DFT results

Within r2SCAN+rVV10, the etch step (*O)SiF3 + NF3(g) → *ONF2 + SiF4(g) (NF3 breaking the last Si-O back bond; once the site has reacted with 2 HF) on amorphous SiO2 with 4.1 F per nm² (at the Si that starts bonded to F at 1.56, F at 1.57, F at 1.57 and O at 1.60 Å, whose 1.60 Å bond breaks, 1.45 nm² cell) (remark: one edge is a state of the slab's back; one patch of a glass that a learned potential made; one site of one small amorphous model; the surface is metastable, as it has a lower form) is found to have an E_HOMO (slab, before reaction, vs. vacuum) of -8.70 eV, a vacuum-referenced lowest unoccupied eigenvalue of the slab prior to the step of -2.14 eV, a highest occupied energy level of the slab relative to vacuum after the reaction step and removal of any gaseous product of -8.80 eV and a vacuum-aligned lowest unoccupied level of the product slab, free of gaseous products of -2.74 eV.
V_O-V_O in monoclinic HfO2 (O sites with 4 Hf ligands, mean bond length 2.20 Å, and 3 Hf ligands, mean bond length 2.08 Å, net spin moment 0 μB when the charge is +2 and 1 μB when it is +1, metastable geometry at charge +2) was studied in HISS (remark: the pair isn't bound at some charges), where its offset ΔQ of the potential energy curve minima for charge states +2 and +1 equals 3.03 amu^½ Å and its largest single-atom relaxation between charge states +2 and +1 equals 0.12 Å.
the reaction Rh(acac)(cod)* → Rh(acac)* + cod* on Rh(211) precovered with 1.1 acac per nm² (1.78 nm² cell, acac: acetylacetonate, cod: 1,5-cyclooctadiene) was studied in harmonic transition-state theory on rev-vdW-DF2 (remark: this method missed its lab check on clean surfaces' barriers; the barrier may be far too high, as the path may not begin at the reactant's lowest pose; close to its periodic image, so may depend on the cell's size; DFT didn't follow the whole path; may be too fast, as any rise to the separated fragments isn't counted), where its log10 of the rate constant of the forward reaction in s⁻¹ at 200 °C equals 1.7, its log10 of the rate constant of the forward reaction in s⁻¹ at 300 °C equals 3.8, its log10 of the rate constant of the forward reaction in s⁻¹ at 400 °C equals 5.2 and its log10 of the reactive uptake coefficient at 300 °C, excluding site blocking by the layer equals 0.0.
The etch step (*Ge)2(*GeCl)GeCl + Cl2(g) → (*Ge)(*GeCl)GeCl2 + *GeCl (Cl2 breaking the Ge-Ge back bond) on Ge(100)-(2×1), with one Cl on each dimer atom (1.28 nm² cell) was studied in rev-vdW-DF2//r2SCAN+rVV10 (remark: not checked against measurements), where its E_ads of the reactant prior to reaction (more negative = stronger binding) equals -0.17 eV and its energy change from the separated reactants to the product equals -1.46 eV.